With PBE, we obtain for the (100) orthorhombic Ge1 O4 Ti1 surface (space group Cmmm, #65) (6.5 Å film) a surface energy per unit area of 0.30 J m⁻².